Simulation summary

γ-titanium aluminide [P4/mmm], +1.5% biaxial strain parallel to (001) | DFT-PBEsol (remark: doubtful) | E(ε) − E(0) 3.372 meV/atom
Al [Fm-3m], -2% uniaxial strain along [001] | DFT-PBE (remark: doubtful) | E(ε) − E(0) 2.628 meV/atom
sodium azide [R-3m], -1.6% biaxial strain parallel to (0001) | r2SCAN+rVV10 | E(ε) − E(0) 1.258 meV/atom | average in-plane stress (tensile positive) -0.849 GPa
lithium nitrate [R-3c], +1.6% biaxial strain parallel to (0001) | PET-OMAD-S (machine-learned potential) | E(ε) − E(0) 1.832 meV/atom | average in-plane stress (tensile positive) 1.843 GPa
graphite (carbon) [P6_3/mmc], +1.5% biaxial strain parallel to (0001) | DFT (LDA) | E(ε) − E(0) 15.18 meV/atom | average in-plane stress (tensile positive) 18.05 GPa
antifluorite lithium selenide, +0.5% biaxial strain parallel to (001) | SevenNet-0 (machine-learned potential) | E(ε) − E(0) 0.196 meV/atom | average in-plane stress (tensile positive) 0.336 GPa
InGaN2 [R3m], +3% [0001] uniaxial strain, lateral dimensions fixed | GFN1-xTB (tight binding) | E(ε) − E(0) 6.139 meV/atom | stress along the uniaxial loading direction (positive for tension) 4.336 GPa
B2NP [P-4m2], +1% uniaxial strain along [001], other dimensions held | DFT-PBEsol | E(ε) − E(0) 1.308 meV/atom | stress along the uniaxial loading direction (positive for tension) 4.991 GPa
ZrSiC2 [P3m1], +2.4% [11-20] uniaxial strain, lateral dimensions fixed | DFT-PBEsol | E(ε) − E(0) 5.926 meV/atom | stress along the uniaxial loading direction (positive for tension) 6.022 GPa
cubic strontium fluoride [Fm-3m], -1.2% biaxial strain parallel to (001) | DFT-PBE | E(ε) − E(0) 1.982 meV/atom | average in-plane stress (tensile positive) -1.572 GPa
K2Te [Fm-3m], -1% uniaxial strain along [001] | DFT-PBEsol | E(ε) − E(0) 0.377 meV/atom | stress along the uniaxial loading direction (positive for tension) -0.188 GPa
Cu [Fm-3m], +3% uniaxial strain along [111], other dimensions held | PET-OMat-S (machine-learned potential) | E(ε) − E(0) 7.446 meV/atom | stress along the uniaxial loading direction (positive for tension) 6.455 GPa